| Crystal | Symmetry | Functional | Remark | Largest atomic magnetic moment [μB] | Js [T] | Lowest energy among non-FM spin configurations, referenced to FM [meV per magnetic atom] |
|---|---|---|---|---|---|---|
| vanadium monoxide | Cmcm, no. 63 | r2SCAN+U | - | 2.15 | 0.00 | -423.3 |
| V4O9 (vanadium oxide) | C2/c, no. 15 | r2SCAN+U | the magnetic order is undecided | 0.81 | 0.18 | 0.0 |